Simulation summary

Within HSE06 on r²SCAN+rVV10 geometries, lutetium-doped wurtzite AlN (16.7% of cation sites) ((0001) film at -3% biaxial strain, one quasi-random Al40Lu8N48 cell, uniform polarization reversal through the layered hexagonal structure) (remark: not checked against measurements) is found to have a polarisation switching barrier of 614.5 meV per formula unit.

Within r²SCAN+rVV10, polar orthorhombic ZrO<sub>2</sub> (space group Pca2₁) ((001) film at -3% biaxial strain, lowest unconstrained path found for polarization reversal in 32 formula units) (remark: not checked against measurements; the path passes a structure below both polar states) is found to have a polarisation switching barrier of 26.8 meV per formula unit.